LaNiAgAl5 (Imm2) | r2SCAN | E_f: -0.44 eV/atom
TbUSe4 (C2/m) | r²SCAN+rVV10 | E_f: -1.63 eV/atom
La9Rh4Ir2 (P-3c1) | r2SCAN | E_f: -0.70 eV/atom
MoPt2 (Cmcm) | r2SCAN | E_f: -0.37 eV/atom